HSE06 on r2SCAN geometries gives an In atom (bonded to 5 O; 3.90 Å from the defect) at an O vacancy holding two H (charge 0; as two H on metals; the missing O was bonded to 1 In and 2 Ga; nearest metals Ga at 1.8 Å, In at 2.2 Å, Ga at 2.5 Å, Ga at 2.9 Å and Ga at 3.5 Å) in amorphous In-Ga-O with In:Ga = 3:1 (remark: such values missed their lab check, which had only other elements; a learned potential made the glass) a ¹¹⁵In quadrupolar coupling constant C_Q of 278 MHz.
HSE06 on r2SCAN geometries predicts that an In atom (with a share of the trapped electrons; neighbours O at 2.15, 2.21 and 2.26 Å; nearest metal Zn at 3.05 Å; 1.56 Å from the defect) at an O vacancy (charge 0; the missing O was bonded to 2 In and 1 Zn; nearest metals In at 1.6 Å, In at 1.9 Å, Zn at 3.4 Å, Zn at 3.4 Å and Zn at 3.5 Å) in amorphous InGaZnO4 of low density (5.53 g/cm³) (remark: such values missed their lab check, which had only other elements; a learned potential made the glass) has a ¹¹⁵In quadrupolar coupling constant C_Q of -350 MHz and an EFG asymmetry parameter η of 0.29.
HSE06 on r2SCAN geometries predicts that an In atom (with a share of the trapped electrons; neighbours O at 2.15, 2.16, 2.35 and 2.35 Å; nearest metal Zn at 2.96 Å; 1.63 Å from the defect) at an O vacancy holding one H (charge -1; as H on metal; the missing O was bonded to 1 Ga and 2 Zn; nearest metals In at 1.6 Å, In at 1.8 Å, Zn at 1.9 Å, Zn at 3.5 Å and In at 3.6 Å) in amorphous In-Ga-Zn-O (In:Ga:Zn = 5:1:3) (remark: such values missed their lab check, which had only other elements; a learned potential made the glass; it may ionize in a larger cell; metals trap two of the electrons, and in HSE06 such forms are almost never as stable as charge +1) has a ¹¹⁵In quadrupolar coupling constant C_Q of 166 MHz and an EFG asymmetry parameter η of 0.40.
LAK on r2SCAN geometries predicts that an In atom (bonded to 5 O and 1 H; to 6 O without the defect; 2.18 Å from the defect) at an O vacancy holding one H (charge +1; as H on metal; the missing O was bonded to 3 In; nearest metals In at 2.0 Å, In at 2.2 Å, In at 2.5 Å, In at 3.2 Å and In at 3.7 Å) in amorphous In2O3 (remark: such values missed their lab check, which had only other elements; a learned potential made the glass) has a ¹¹⁵In quadrupolar coupling constant C_Q of -175 MHz.